Simulation summary

Within RPBE//rev-vdW-DF2, the reaction Sc(MeCp)3* → Sc(MeCp)2* + (MeCp)* on Al/Sc-terminated Al3Sc(111) precovered with 6.9 CH3 per nm² (2.03 nm² cell) (remark: only an estimate, as no saddle converged) is found to have a transition-state energy relative to the gas-phase reactant of 3.37 eV. the first transition state in the aqueous cleavage of the Si-C bond of Si(OH)3-C2H5 (a cluster model of a low-k film, as made or after a plasma) by acid hydrolysis with H3O⁺ (3 further explicit waters, etchant at 1 mol/L, dissociative path; at this point: Si-C breaks and H transfer) was studied in B3LYP-D4/C-PCM, where its Si–C_LG distance (LG: leaving group) equals 2.014 angstrom and its magnitude of the imaginary vibrational frequency equals 686 cm^-1. Within r²SCAN, a Zn atom (bonded to 4 O; to 5 O without the defect; 2.40 Å from the defect) at an O vacancy holding one H (charge +1; as H on metal; the missing O was bonded to 5 Zn; nearest metals Zn at 2.1 Å, Zn at 2.1 Å, Zn at 2.4 Å, Zn at 2.4 Å and Zn at 2.8 Å) in amorphous GaZnO_x (Ga/Zn = 1/5) (remark: such values missed their lab check; a learned potential made the glass) is found to have a zinc-67 quadrupolar coupling C_Q of -22.6 MHz and an EFG asymmetry parameter η of 0.80. Within GGA-PBEsol, anti-site disordering in CoSi (space group P2₁3, cubic) (long-range order parameter S = 0.90 (S = 1 fully ordered, S = 0 fully random), ferromagnetic starting moments) is found to have a density of 6.74 g cm⁻³ and a volume change relative to the perfect crystal with the same number of lattice sites (uncertainty at least 0.5 percentage points) of 1.6 %. Within r²SCAN, V_Ga near the interface of HfO₂ with the (0001) face of GaN (interface 1: Ga-polar GaN(0001) against HfO₂, site 3.5 Å into GaN with 4 N neighbours) (remark: one site in one model; the defect moves or rebonds away from this site; includes a wider rearrangement of the stack; not converged with the cell's size; an unsure charge correction; the same calculation in HSE06 missed its lab check) is found to have a U_eff = E(q+1) + E(q−1) − 2E(q) at q = +3 of 0.99 eV. Within r²SCAN+rVV10, halite-structure MgO with 1 B plus 1 Li on the Mg sublattice, 16 formula units per cell (most favorable arrangement found, cell and ions relaxed, space group Cm (No. 8), referred to pseudo-cubic axes a ≤ b ≤ c) (remark: not checked against measurements) is found to have a lattice parameter a of 4.177 angstrom, a b lattice parameter of 4.177 angstrom, a c of 4.205 angstrom, a formula unit volume Vfu of 18.34 Å³ and a greatest deviation of any interaxial angle from 90° of 0.7 degrees. a single Ir adatom at a B step (with a triangular microfacet) of fcc Co(111) was studied in transition-state theory on r²SCAN+rVV10 with RPBE's prefactor (remark: this method missed its lab check on barriers; the adatom is metastable, as it's lower once it enters or rearranges the surface; the prefactor is assumed, and may be tenfold off; only a scale, as the barrier is under 3 kT), where its exchange-mediated step-descent rate per path, 25 °C equals 7e+11 s⁻¹, its exchange-mediated step-descent rate per path, 100 °C equals 8.6e+11 s⁻¹, its exchange-mediated step-descent rate per path, 250 °C equals 1.1e+12 s⁻¹ and its exchange-mediated step-descent rate per path, 400 °C equals 1.2e+12 s⁻¹. Asᵢ in stibnite Sb₂S₃ (space group Pnma, orthorhombic) was studied in HSE (remark: a lower state may be missing; this method missed its lab check), where its (+1/+3) charge transition level above the VBM equals 0.87 eV, its (+1/+3) charge transition level below the CBM equals 0.96 eV, its (-1/+1) charge transition level above the VBM equals 1.19 eV, its (-1/+1) charge transition level below the CBM equals 0.65 eV, its (-3/-1) charge transition level above the VBM equals 1.42 eV and its (-3/-1) charge transition level below the CBM equals 0.42 eV. Within RPBE on rescaled r²SCAN geometries, an unsupported 0.46-nm-thick nanosheet with (0001) faces, made of Ti (space group P6₃/mmc, hexagonal) (2-layer slab) is found to have a density of states at the Fermi level of 0.941 states/(eV atom). Within one-shot HSE06 on r²SCAN+rVV10 orbitals and geometries, a vacuum-separated Hf₀.₅Zr₀.₅O₂ (1̄11) slab containing 6 cation layers and constructed from the monoclinic structure (space group P21/c) (alternate hafnium and zirconium planes, bare faces, 1 barium in place of hafnium and 1 oxygen vacancy per 44 Å² cell, dopants in the second cation layer) (remark: not checked against measurements) is found to have a solution energy per barium atom from rock-salt BaO, releasing monoclinic HfO₂ of 1.750 eV per Ba. An O atom (bonded to 2 In, 1 Ga and 1 Zn; 3.06 Å from the defect) at interstitial H (charge -1; as H on metal; nearest metals In at 1.9 Å, In at 2.0 Å, In at 3.0 Å, Zn at 3.5 Å and Zn at 3.6 Å) in amorphous In-Ga-Zn oxide (In:Ga:Zn = 2:1:3) was studied in r²SCAN (remark: not checked against measurements; a learned potential made the glass; usually not the lowest form at this charge; includes a lasting rearrangement of the glass; without the cell's charged background, about 0.2 eV higher per unit of positive charge; with the core hole its sign may differ), where its ΔEB(O 1s, initial state) with respect to the pristine-film O average equals 0.37 eV and its O 1s binding energy shift in the initial-state approximation, relative to the same atom without the defect equals 0.13 eV. Within r²SCAN, the recoil ejection of F from the surface of HF-dosed clean amorphous HfO₂, 0.8 HF/nm² (T = 0 K, cell area A = 1.19 nm², outward recoil ⊥ surface, F bound to 1 surface Hf, height −0.21 Å relative to the topmost atom) (remark: not checked against measurements; a learned potential made the glass) is found to have an unrelaxed binding energy of F (cost of removal as a neutral atom, all atoms fixed) of 7.22 eV. Within r²SCAN+rVV10, an isolated (0001)-oriented La₂O₃ film with 6 cation layers, taken from the hexagonal P-3m1 structure ((hkl) relative to a 3.9 Å × 3.9 Å × 6.1 Å cell, 2 × 2 in-plane supercell, adsorbate-free, 1 Al on La sites per 53 Å² cell, dopants in the slab's central layers) (remark: not checked against measurements; the k-mesh can miss a band edge) is found to have a higher of the two faces' vacuum levels minus the valence band edge energy of 5.64 eV, an ionization energy of the surface with the lower vacuum level of 5.09 eV, an electron affinity of the surface with the higher vacuum level of 1.72 eV, an electron affinity χ at the face with the lower vacuum level of 1.17 eV and a calculated energy band gap (counting any surface states) of 3.9 eV. the reaction HCOOH* → HCO* + OH* on Ir(111) precovered with 2.5 Me-amd per nm² (1.61 nm² cell, Me-amd: N,N'-dimethylacetamidinate) was studied in harmonic transition-state theory on RPBE//rev-vdW-DF2, where its log10(k1/s⁻¹), forward step, T = 200 °C equals -0.9, its log10(k1/s⁻¹), forward step, T = 300 °C equals 1.0, its log10(k1/s⁻¹), forward step, T = 400 °C equals 2.4 and its log10 of the site-normalized backward rate constant in s⁻¹ at unit coverages, 300 °C equals 7.0. Within r²SCAN, a Ga atom (bonded to 4 O; 2.62 Å from the defect) at interstitial H (charge +1; as a hydroxyl; nearest metals Ga at 2.4 Å, Ga at 2.6 Å, Zn at 2.6 Å, Ga at 2.6 Å and Zn at 3.2 Å) in amorphous Ga-Zn oxide (Ga:Zn = 2:1) (remark: not checked against measurements; a learned potential made the glass; without the cell's charged background, about 0.2 eV higher per unit of positive charge; with the core hole its sign may differ) is found to have a ΔEB(Ga 1s, initial state) with respect to the pristine-film Ga average of -0.15 eV and a Ga 1s binding energy shift in the initial-state approximation, relative to the same atom without the defect of 0.15 eV. One Br atom captured by the Al monovacancy in RuAl (space group Pm3̄m, cubic) (Br neighboring 8 Ru and 6 Al, vacancy creation included, reference states: Br₂(g) for added Br, elemental aluminum for removed Al) was studied in RPBE on rescaled r²SCAN geometries (remark: not checked against measurements), where its solution energy without ZPE correction equals 4.49 eV and its zero-point-corrected dissolution energy (zero-point term from r²SCAN) equals 4.51 eV.